{"compound": "IrRh4Nb5", "space_group": "P4/mmm", "method": "DFT (r2SCAN)", "energy of formation [eV per atom]": -0.48}
{"compound": "Al2Zn2Ba", "space_group": "I4/mmm", "method": "DFT (r2SCAN)", "absorption of a small sphere in water (400 to 700 nm) [μm²/μm³]": 15, "absorption of a small sphere in water (700 to 1350 nm) [μm²/μm³]": 7.4}
{"compound": "Mo2Zn3O9", "space_group": "P21/m", "method": "DFT (r2SCAN)", "mean electron mass [electron masses]": 6.30}
{"compound": "Al8Fe4Eu", "space_group": "I4/mmm", "method": "DFT (r2SCAN)", "colour CIELAB (L*)": 74, "colour CIELAB (a*)": 4, "colour CIELAB (b*)": -2, "colour CIELAB (C*)": 4}